At the r2SCAN level, Cl on O's site next to a vacancy of Zr in monoclinic ZrO2 in P21/c (charge -1, on the O site with 3 Zr at 2.05 to 2.16 Å, atom: Zr with 6 O at 1.94 to 2.26 Å and 1 Cl at 2.94 Å, 2.3 Å from the defect) shows a ground-state q$_{Bader}$(Zr) of 2.60 e and a shift in the QTAIM atomic charge of Zr from its value in the defect-free crystal of -0.06 e.
At the r2SCAN level, an excess Zr atom in non-crystalline Ir$_{45}$Ta$_{55}$ (optimized from starting points in the largest free-volume pockets, avg. over sites) (remark: a learned potential made the glass) shows a Q$_{B}$(Zr), relaxed site of 1.39 e, a V$_{B}$(Zr), relaxed site of 13.1 Å³, a local magnetic moment of Zr in the relaxed position of 0 μB and a shortest Zr–X distance (X = any atom), relaxed geometry of 2.58 angstrom.
According to r2SCAN, Zr on Al's site next to a vacancy of N in wurtzite AlN in P63mc (charge -2, atom: Zr with 4 N at 2.16 to 2.89 Å and 3 Al at 2.70 to 2.78 Å, part of the defect) (remark: the vacancy's electrons may be shared out unevenly) has a ground-state q$_{Bader}$(Zr) of 1.19 e.
According to r2SCAN, the calcium-zirconium pair ($\mathrm{Ca_{Ga}}$–$\mathrm{Zr_{Ga}}$) in monoclinic Ga$_{2}$O$_{3}$ (charge 0, on the Ga site with 6 O at 1.94 to 2.07 Å, atom: Zr with 6 O at 1.96 to 2.19 Å, part of the defect) has a ground-state q$_{Bader}$(Zr) of 2.65 e.
According to r2SCAN, zirconium replacing rhodium in RhSi in Pnma, No. 62 has a QTAIM atomic charge q(Zr) of 1.59 e, an atomic magnetic moment of zirconium of 0 μB, a trace of the relaxation volume tensor of 10.9 Å³, a shortest zirconium-silicon distance of 2.62 angstrom and a shortest zirconium-rhodium distance of 2.80 angstrom.
According to r2SCAN, the lanthanum-tungsten pair ($\mathrm{La_{Hf}}$–$\mathrm{W_{Hf}}$) in ordered Hf$_{0.5}$Zr$_{0.5}$O$_{2}$ in Pc, No. 7 (polar orthorhombic phase, Hf and Zr in alternate (001) planes, charge +1, atom: Zr with 7 O at 2.01 to 2.30 Å, 3.5 Å from the defect) has a ground-state q$_{Bader}$(Zr) of 2.68 e and a shift in the QTAIM atomic charge of Zr from its value in the defect-free crystal of 0.01 e.
At the r2SCAN level, zirconium replacing niobium in Al$_{3}$Nb in I4/mmm, No. 139 shows a QTAIM atomic charge q(Zr) of 0.61 e, an atomic magnetic moment of zirconium of 0 μB, a trace of the relaxation volume tensor of 6.3 Å³ and a shortest zirconium-aluminum distance of 2.74 angstrom.
According to r2SCAN, zirconium replacing tantalum in Ta$_{4}$N$_{3}$ in I4/mmm, No. 139 (rocksalt superstructure with ordered vacancies, minimum over the inequivalent sites) has a QTAIM atomic charge q(Zr) of 1.76 e, an atomic magnetic moment of zirconium of 0 μB, a trace of the relaxation volume tensor of 2.9 Å³ and a shortest zirconium-nitrogen distance of 2.24 angstrom.